Computed values

vdW-DF-cx+SOC predicts that rhombohedral Al2GaB6 (R-3m) has an average DOS within approximately ±0.2 eV of the Fermi level of 0.128 states/eV per atom.

rMS-RPBEl predicts that inverse perovskite Sc3InN has an average DOS within approximately ±0.2 eV of the Fermi level of 0.493 states/eV per atom.

WC predicts that cubic MgPtRhIn (F-43m) has an average DOS within approximately ±0.2 eV of the Fermi level of 0.543 states/eV per atom and a mean Fermi speed of 4.690 10⁵ m/s.

DFT-LDA predicts that orthorhombic Zr2PtAl3 (Cmmm) has an average DOS within approximately ±0.2 eV of the Fermi level of 0.614 states/eV per atom.

SCAN+rVV10 predicts that hexagonal FeNiP (P-62m) has an average DOS within approximately ±0.2 eV of the Fermi level of 0.630 states/eV per atom, a spin polarization ratio near the Fermi energy of -37.08 % and a maximum spin magnetic moment on a single atom of 2.235 μB.

r²SCAN+rVV10 predicts that rhombohedral SrNiAuGa (R3m) has an average DOS within approximately ±0.2 eV of the Fermi level of 0.499 states/eV per atom and a mean Fermi speed of 6.339 10⁵ m/s.

TASK gives MAX-phase Mo2GaC (-1% biaxial strain parallel to (0001)) an average DOS within approximately ±0.2 eV of the Fermi level of 0.490 states/eV per atom.

r²SCAN+SOC predicts that tetragonal BeCdSn2Bi4 (I-4) has an average DOS within approximately ±0.2 eV of the Fermi level of 0.114 states/eV per atom.

HSE06 hybrid DFT predicts that hexagonal CrCo2 (P63/mmc) has an average DOS within approximately ±0.2 eV of the Fermi level of 0.672 states/eV per atom, a G_Hill of 75.79 GPa, a Young's modulus E in the Hill approximation of 208.8 GPa, an elastic constant C11 of 399.7 GPa, an elastic constant C12 of 347.7 GPa and an elastic constant C13 of 132.9 GPa.

MS2 gives orthorhombic PtZn2Cu (Cmmm) an average DOS within approximately ±0.2 eV of the Fermi level of 0.279 states/eV per atom and a mean Fermi speed of 8.575 10⁵ m/s.

vdW-DF2 gives cubic LaCu4Pd (F-43m) an average DOS within approximately ±0.2 eV of the Fermi level of 0.588 states/eV per atom.

r2SCAN meta-GGA predicts that orthorhombic Sc2TiN3 (Immm) (at the lattice parameters of Sc2ZrN3) has an average DOS within approximately ±0.2 eV of the Fermi level of 0.274 states/eV per atom, an orientationally averaged unscreened plasma frequency of 4.568 eV and an orientation-averaged ρλ product of 14.05 10⁻¹⁶ Ω m².